Computed values

Sc<sub>2</sub>Zr<sub>2</sub>SbAs in I4mm, tetragonal | DFT-r2SCAN | density of states at the Fermi energy including spin-orbit interaction 0.98 per eV per atom
TaAuAl2 in P4/mmm | DFT-r2SCAN | density of states at the Fermi energy including spin-orbit interaction 0.34 per eV per atom
AgIn<sub>12</sub>Bi<sub>3</sub> in P4/mmm, tetragonal | DFT-r2SCAN | density of states at the Fermi energy including spin-orbit interaction 0.44 per eV per atom
LiPbMnCl6 in P-31c | r²SCAN+U | density of states at the Fermi energy including spin-orbit interaction 0.37 per eV per atom
Hf<sub>2</sub>Ni<sub>2</sub>P<sub>3</sub> in C2/m, monoclinic | DFT-r2SCAN | density of states at the Fermi energy including spin-orbit interaction 0.38 per eV per atom | binding energy per atom relative to free atoms (SOC included) 5.53 eV atom⁻¹
La<sub>9</sub>YSn<sub>2</sub> in P4/mmm, tetragonal | DFT-r2SCAN | density of states at the Fermi energy including spin-orbit interaction 1.10 per eV per atom
Au<sub>2</sub>Zn in P6<sub>3</sub>/mmc, hexagonal | DFT-r2SCAN | density of states at the Fermi energy including spin-orbit interaction 0.28 per eV per atom
HfTiInN in P-3m1, trigonal | DFT-r2SCAN | density of states at the Fermi energy including spin-orbit interaction 0.41 per eV per atom
SrMgIrZn<sub>2</sub> in P4/mmm, tetragonal | DFT-r2SCAN | density of states at the Fermi energy including spin-orbit interaction 0.38 per eV per atom
Fr<sub>2</sub>CrAs<sub>2</sub> in Ibam, orthorhombic | r²SCAN+rVV10 | density of states at the Fermi energy including spin-orbit interaction 0.67 per eV per atom
Hf2FeIr in P4/mmm | DFT-r2SCAN | density of states at the Fermi energy including spin-orbit interaction 0.45 per eV per atom | binding energy per atom relative to free atoms (SOC included) 6.38 eV atom⁻¹
La<sub>4</sub>ThP<sub>5</sub> in I4/m, tetragonal | r²SCAN+rVV10 | density of states at the Fermi energy including spin-orbit interaction 0.22 per eV per atom
Ti<sub>2</sub>IrPd in Fm-3m, cubic | DFT-r2SCAN | density of states at the Fermi energy including spin-orbit interaction 0.84 per eV per atom
Sc<sub>13</sub>Hf<sub>2</sub> in P-1, triclinic | DFT-r2SCAN | density of states at the Fermi energy including spin-orbit interaction 1.16 per eV per atom | binding energy per atom relative to free atoms (SOC included) 4.19 eV atom⁻¹
VNiPt in Imm2, orthorhombic | DFT-r2SCAN | density of states at the Fermi energy including spin-orbit interaction 0.77 per eV per atom | binding energy per atom relative to free atoms (SOC included) 5.23 eV atom⁻¹
Ba<sub>5</sub>Pd<sub>2</sub>Bi in I4/mcm, tetragonal | DFT-r2SCAN | density of states at the Fermi energy including spin-orbit interaction 0.84 per eV per atom